[r2SCAN-L] cubic ScNi2 (Fd-3m), uniaxially strained by +2% along [001]: DOS within ~0.2 eV of EF = 0.729 states/eV per atom
[DFT (PBEsol)] Sc6IrCo5 (Cmmm): theoretical band gap = 0.0 eV
[MACE-MPA-0 (machine-learned potential)] monoclinic Co2Pd3Ni (C2/m): frequency of the lowest Γ-point optical mode (negative values denote imaginary frequencies) = 97.30 cm⁻¹
[HSE06 hybrid DFT] NpN2 (Fm-3m) (remark: doubtful): aggregate compressional wave velocity VP = 4.466 km s⁻¹, aggregate shear-wave velocity VS = 2.087 km s⁻¹, elastic-constant Debye temperature TD = 307.4 K
[r2SCAN meta-GGA] rhombohedral BaMgAgGa (R3m), [0001] axis strained by +3.6%, remaining dimensions unchanged: DOS within ~0.2 eV of EF = 0.616 states/eV per atom, average Fermi velocity = 3.795 10⁵ m/s, applied uniaxial stress (σ > 0 for tension) = 1.954 GPa
[BEEF-vdW] Mg3Zn4Te7 (Cm), on the lattice of Cd3Zn4Te7: theoretical minimum direct energy gap = 1.576 eV
[HSE06 hybrid DFT] cubic Cu2MoO4 (Fd-3m): lattice parameter along the a axis = 8.726 angstrom, ρ_calc = 5.740 g/cm^3, mean NN distance = 1.911 angstrom
[PBEsol+DMFT] tetragonal FePd4Zn (P4/mmm), [110]–[001] shear strain: +1.2% (remark: not the ground state): max. long-lived d moment (PM state) = 2.864 μB, highest instantaneous on-site magnetic moment of the d electrons = 2.995 μB
[DFT (PBEsol)] Na8Mo2N4SO3 (P1), at 7.5 GPa: average electron effective mass = 1.02 m_0
[HSE06 hybrid DFT] KPrCdSe3 (Cmcm): magnetization M = 0.3 μB/atom
[PET-OMat-S (machine-learned potential)] monoclinic VMoPd10 (C2/m): B0 = 176 GPa
[PET-OMAD-S (machine-learned potential)] B4AlP3As2 (Imm2) (remark: without LO-TO splitting): top zone-centre optical mode = 744 cm⁻¹
[PET-MAD-S 1.6 (machine-learned potential)] Rh7Al (Fm-3m), -2.25% biaxial strain in the (001) plane, other dimensions held: energy relative to the unstrained structure = 24.80 meV per atom, average in-plane stress (σxx + σyy)/2 (tensile > 0) = -13.74 GPa
[HSE06 hybrid DFT] rhombohedral Sc2Ru3Co (R-3m), uniaxially strained by -1% along [0001]: DOS within ~0.2 eV of EF = 0.430 states/eV per atom, spin polarisation near the Fermi level = -19.52 %, maximum spin magnetic moment on a single atom = 1.861 μB
[HSE06@PBE] BiSbTe3, atomically thin sheet: ionisation energy = 5.3 eV
[r2SCAN+SOC] tetragonal MoPd8 (I4/mmm), (001) plane strained biaxially by +0.75% (remark: doubtful: the average over energy may be far from the value at the Fermi level itself, and can even change the other way): DOS within ~0.2 eV of EF = 0.795 states/eV per atom
[MACE-MPA-0 (machine-learned potential)] tetragonal Mo2Al3 (I4/mmm): formation enthalpy = -0.1 eV/atom
[rVV10] triclinic Ga2Te2ClBr (P1), Cm configuration: cell volume per atom = 32 Å³/atom
[HSE06 hybrid DFT] AsInS2 (R3m): ρ_calc = 4.454 g/cm^3, mean NN distance = 2.615 angstrom, lattice parameter along the a axis = 3.665 angstrom, unit cell dimension c = 24.41 angstrom, average distance from the As site to its 6 nearest neighbors = 2.577 angstrom
[r2SCAN meta-GGA] LaIr2SnSi (I4mm): DOS within ~0.2 eV of EF = 0.320 states/eV per atom
[DFT (PBEsol)] trigonal copper(II) hexafluorozirconate (CuZrF6) (P-3): magnetization M = 0.1 μB/atom
[PBEsol+U+D3(BJ)] elpasolite Cs2NaTbCl6: cell volume per atom = 29 Å³/atom
[PBEsol+DMFT] Mo2VS3Se3 (Cm): theoretical band gap = 0.0 eV
[r2SCAN meta-GGA] hexagonal Al4SiC4: single-crystal elastic constant C33 = 408.8 GPa, single-crystal elastic constant C44 = 121.3 GPa, Poisson's ratio (Voigt–Reuss–Hill average) = 0.198, aggregate compressional wave velocity VP = 10.93 km s⁻¹, aggregate shear-wave velocity VS = 6.706 km s⁻¹, elastic-constant Debye temperature TD = 985.7 K